{"compound": "intermetallic Ca₂Au₇Ga₂", "space_group": "C2/m", "method": "DFT (r2SCAN)", "unscreened Drude plasma frequency ħω_p [eV]": 5.24, "smallest eigenvalue of the unscreened plasma frequency tensor [eV]": 3.77, "lowest plasmon energy ħω_pl [eV]": 10.17, "plasmonic quality factor −ε1/ε2 at 633 nm": 1.0, "solar absorptance αs (opaque) [%]": 29, "T_vis of a 10 nm film [%]": 37}
{"compound": "BaPtGa4", "space_group": "Pmma", "method": "DFT (r2SCAN)", "unscreened Drude plasma frequency ħω_p [eV]": 4.07, "smallest eigenvalue of the unscreened plasma frequency tensor [eV]": 3.91, "lowest plasmon energy ħω_pl [eV]": 12.51, "plasmonic quality factor −ε1/ε2 at 633 nm": 0.06, "solar absorptance αs (opaque) [%]": 42, "T_vis of a 10 nm film [%]": 21}
{"compound": "intermetallic MnPt₂Zn", "space_group": "I4/mmm", "method": "DFT (r2SCAN)", "unscreened Drude plasma frequency ħω_p [eV]": 3.90, "smallest eigenvalue of the unscreened plasma frequency tensor [eV]": 3.46, "solar absorptance αs (opaque) [%]": 39, "T_vis of a 10 nm film [%]": 15, "width of the photon-energy range with hyperbolic dispersion [eV]": 0.00, "average interband contribution to Im(ε) in the 800–2500 nm range": 37}
{"compound": "Rb(O2)2", "space_group": "Cmce", "method": "DFT (r2SCAN)", "unscreened Drude plasma frequency ħω_p [eV]": 1.04, "smallest eigenvalue of the unscreened plasma frequency tensor [eV]": 0.37, "lowest plasmon energy ħω_pl [eV]": 1.65, "spectral width of the transmission window above the plasmon [eV]": 4.30, "solar absorptance αs (opaque) [%]": 82, "T_vis of a 10 nm film [%]": 100}
{"compound": "intermetallic Cu₂AuIn", "space_group": "Pmmn", "method": "DFT (r2SCAN)", "unscreened Drude plasma frequency ħω_p [eV]": 8.42, "smallest eigenvalue of the unscreened plasma frequency tensor [eV]": 7.81, "lowest plasmon energy ħω_pl [eV]": 11.99, "plasmonic quality factor −ε1/ε2 at 633 nm": 1.8, "solar absorptance αs (opaque) [%]": 23, "T_vis of a 10 nm film [%]": 43}
{"compound": "ErAu3", "space_group": "Pmmn", "method": "DFT (r2SCAN)", "unscreened Drude plasma frequency ħω_p [eV]": 5.06, "smallest eigenvalue of the unscreened plasma frequency tensor [eV]": 4.55, "lowest plasmon energy ħω_pl [eV]": 12.54, "plasmonic quality factor −ε1/ε2 at 633 nm": 0.57, "solar absorptance αs (opaque) [%]": 35, "T_vis of a 10 nm film [%]": 33}
{"compound": "intermetallic LaYRu", "space_group": "P2₁/c", "method": "DFT (r2SCAN)", "unscreened Drude plasma frequency ħω_p [eV]": 1.74, "smallest eigenvalue of the unscreened plasma frequency tensor [eV]": 1.57, "lowest plasmon energy ħω_pl [eV]": 11.05, "solar absorptance αs (opaque) [%]": 46, "T_vis of a 10 nm film [%]": 24, "width of the photon-energy range with hyperbolic dispersion [eV]": 0.00}
{"compound": "intermetallic Ta₅Mo₂", "space_group": "C2/m", "method": "DFT (r2SCAN)", "unscreened Drude plasma frequency ħω_p [eV]": 6.27, "smallest eigenvalue of the unscreened plasma frequency tensor [eV]": 5.37, "lowest plasmon energy ħω_pl [eV]": 22.91, "plasmonic quality factor −ε1/ε2 at 633 nm": 0.02, "solar absorptance αs (opaque) [%]": 35, "T_vis of a 10 nm film [%]": 22}
{"compound": "barium indium tin arsenide (Ba₂In₂Sn₂As)", "space_group": "C2/m", "method": "DFT (r2SCAN)", "unscreened Drude plasma frequency ħω_p [eV]": 3.21, "smallest eigenvalue of the unscreened plasma frequency tensor [eV]": 0.96, "lowest plasmon energy ħω_pl [eV]": 10.91, "solar absorptance αs (opaque) [%]": 46, "T_vis of a 10 nm film [%]": 28, "width of the photon-energy range with hyperbolic dispersion [eV]": 0.06}
{"compound": "Sc2Cu7", "space_group": "R-3m", "method": "DFT (r2SCAN)", "unscreened Drude plasma frequency ħω_p [eV]": 4.20, "smallest eigenvalue of the unscreened plasma frequency tensor [eV]": 3.69, "lowest plasmon energy ħω_pl [eV]": 12.01, "plasmonic quality factor −ε1/ε2 at 633 nm": 0.56, "solar absorptance αs (opaque) [%]": 33, "T_vis of a 10 nm film [%]": 37}
{"compound": "intermetallic Ba₂AgIn", "space_group": "P4/mmm", "method": "DFT (r2SCAN)", "unscreened Drude plasma frequency ħω_p [eV]": 3.43, "smallest eigenvalue of the unscreened plasma frequency tensor [eV]": 2.17, "lowest plasmon energy ħω_pl [eV]": 8.67, "plasmonic quality factor −ε1/ε2 at 633 nm": 0.05, "solar absorptance αs (opaque) [%]": 41, "T_vis of a 10 nm film [%]": 33}
{"compound": "Ca2LaRh9", "space_group": "R-3m", "method": "DFT (r2SCAN)", "unscreened Drude plasma frequency ħω_p [eV]": 3.44, "smallest eigenvalue of the unscreened plasma frequency tensor [eV]": 2.52, "lowest plasmon energy ħω_pl [eV]": 10.00, "plasmonic quality factor −ε1/ε2 at 633 nm": 0.46, "solar absorptance αs (opaque) [%]": 31, "T_vis of a 10 nm film [%]": 17}
{"compound": "intermetallic ScNbRh₆", "space_group": "Fm3̄m", "method": "DFT (r2SCAN)", "unscreened Drude plasma frequency ħω_p [eV]": 6.06, "lowest plasmon energy ħω_pl [eV]": 9.78, "plasmonic quality factor −ε1/ε2 at 633 nm": 0.19, "solar absorptance αs (opaque) [%]": 33, "T_vis of a 10 nm film [%]": 12, "average interband contribution to Im(ε) in the 800–2500 nm range": 46}
{"compound": "intermetallic MoRh₅Zn₄", "space_group": "P4/mmm", "method": "DFT (r2SCAN)", "unscreened Drude plasma frequency ħω_p [eV]": 6.01, "smallest eigenvalue of the unscreened plasma frequency tensor [eV]": 4.77, "lowest plasmon energy ħω_pl [eV]": 20.06, "plasmonic quality factor −ε1/ε2 at 633 nm": 0.15, "solar absorptance αs (opaque) [%]": 35, "T_vis of a 10 nm film [%]": 22}
{"compound": "intermetallic Sc₆IrGa₅", "space_group": "Cmmm", "method": "DFT (r2SCAN)", "unscreened Drude plasma frequency ħω_p [eV]": 2.58, "smallest eigenvalue of the unscreened plasma frequency tensor [eV]": 2.48, "lowest plasmon energy ħω_pl [eV]": 14.31, "plasmonic quality factor −ε1/ε2 at 633 nm": 0.04, "solar absorptance αs (opaque) [%]": 42, "T_vis of a 10 nm film [%]": 22}
{"compound": "intermetallic Ti₂Rh₄Zn₃", "space_group": "P3̄m1", "method": "DFT (r2SCAN)", "unscreened Drude plasma frequency ħω_p [eV]": 3.77, "smallest eigenvalue of the unscreened plasma frequency tensor [eV]": 3.37, "lowest plasmon energy ħω_pl [eV]": 13.34, "solar absorptance αs (opaque) [%]": 44, "T_vis of a 10 nm film [%]": 18, "width of the photon-energy range with hyperbolic dispersion [eV]": 0.00}